DFT results

CoAg2CuIn2 in P3m1 by SOGGA → ΔEf 0.12 eV/atom
tetragonal BePb4S3Se2 in I4/mmm by r²SCAN → ΔEf -0.58 eV/atom
rhombohedral Hf2Ti2NbN5 in R-3m by TM (remark: doubtful: it includes the strain energy of another functional's geometry) → ΔEf -1.71 eV/atom
ReZrSe4 in Cmmm by PET-OMat-S (machine-learned potential) → ΔEf -0.50 eV/atom
monoclinic Lu2Bi4O9 in C2/m by GGA-PBEsol → ΔEf -2.00 eV/atom
tetragonal W3Ni4 in I4/mmm by GGA-PBEsol → ΔEf 0.03 eV/atom
hexagonal Na3Ba3As2Bi in P-62m by r²SCAN → ΔEf -1.04 eV/atom
tetragonal La2Rh4FeP3 in P-4m2 by revTPSS (remark: doubtful: it includes the strain energy of another functional's geometry) → ΔEf -0.95 eV/atom
Sc2LiAgTe4 in Ima2 by r²SCAN → ΔEf -1.14 eV/atom
hexagonal FeSe in P6_3/mmc by LDA (remark: doubtful: it relaxed to a cell whose proportions differ from the given one's by over 8%) → ΔEf -0.22 eV/atom; vs experimental value: formation enthalpy = -75 kJ/mol (NiAs type, 298 K)
orthorhombic Ge5SiC4 in Imm2 by r2SCAN+rVV10 (remark: doubtful: it includes the strain energy of another functional's geometry) → ΔEf 0.91 eV/atom
Hf2Rh6C in Fm-3m by vdW-DF-cx (remark: doubtful: it includes the strain energy of another functional's geometry) → ΔEf -0.74 eV/atom
rhombohedral PtCu5Al in R3m by r²SCAN → ΔEf -0.07 eV/atom
rhombohedral FePd in R-3m by SevenNet-l3i5 (machine-learned potential) → ΔEf -0.05 eV/atom
monoclinic Ga8AsP3Sb4 in C2 by LAK (remark: doubtful: it includes the strain energy of another functional's geometry) → ΔEf -0.37 eV/atom
rhombohedral MgSbSe3 in R-3 by HSE06+D3(BJ) (remark: doubtful: it includes the strain energy of another functional's geometry) → ΔEf -0.58 eV/atom
rhombohedral Na2MgHgF6 in R3, R3 order with 77% unlike pairs by r²SCAN → ΔEf -2.83 eV/atom
cubic Zr2PdZn in Fm-3m by LDA (remark: doubtful: it includes the strain energy of another functional's geometry) → ΔEf -0.38 eV/atom
rhombohedral SbGaCl6 in R-3 by HSE06 → ΔEf -0.90 eV/atom
PtNi2In in I-4m2 by WC (remark: doubtful: it includes the strain energy of another functional's geometry) → ΔEf -0.19 eV/atom
orthorhombic SrMg2Pt in Cmcm by r²SCAN → ΔEf -0.65 eV/atom
trigonal Ga5InP4Sb2 in P3m1 by r²SCAN → ΔEf -0.32 eV/atom
monoclinic NbTe2 by rev-vdW-DF2 → ΔEf -0.45 eV/atom
monoclinic MgV2O2F8 in C2/m by LDA (remark: doubtful: it includes the strain energy of another functional's geometry) → ΔEf -3.27 eV/atom